Y₅PdAl₄ (P4/mmm), neutral interstitial C (Cᵢ), supercell size: 40 atoms, reference: pure elements by HSE (remark: doubtful: it includes the strain energy of another functional's geometry) -> formation energy -0.45 eV
KNaPdSe₂ (110) (Cmc2₁), 7.1 Å thick by HSE -> E_vac − E_VBM 4.15 eV
Sc₂Mn₂SiGe (Pmn2₁) by r²SCAN (remark: not the ground state) -> volume per atom 17.2 Å^3/atom
MgCdSeTe (010) (Cc), 4.4 Å thick by r²SCAN -> electron affinity 3.15 eV
NiCu₄ (110) (I4/m), 11.9 Å thick by r2SCAN+rVV10 -> γ_surf 2.30 J/m2
LaPd2F8 (C2/m), Ag substituting for Pd, 1 in 6 by mBEEF (remark: doubtful: it includes the strain energy of another functional's geometry) -> substitution energy 1.07 eV
TiCo₄Cu (F4̄3m), neutral Co-on-Ti antisite (Co_Ti), supercell size: 24 atoms, reference: pure elements by SevenNet-l3i5 (machine-learned potential) -> formation energy 2.43 eV
filled skutterudite YFe₄P₁₂ by GGA-PBEsol -> bulk elastic modulus 175 GPa [expt.: bulk modulus = 144 GPa (filled skutterudite)]
WPbO₄ (P2₁3), Bi dopant on a W site (Bi_W), sublattice concentration 1/4 by HSE -> calculated E_gap (HOMO-LUMO) 0.000 eV, net magnetic moment of the simulation cell (spin only) 1 μB, highest spin moment of any atom 0.254 μB
La₃Rh₄Ga₂ (010) (C2/m), 4.2 Å thick by PET-OMat-S (machine-learned potential) -> γ_surf 0.97 J/m2
LaZnAl₂Si (I4mm), neutral Si-on-Zn antisite (Si_Zn), supercell size: 25 atoms, reference: pure elements by MACE-MPA-0 (machine-learned potential) -> formation energy 0.40 eV
Sc₃Mn₂IrSnGe₂ (Amm2) by PET-OMat-S (machine-learned potential) -> bulk elastic modulus 91 GPa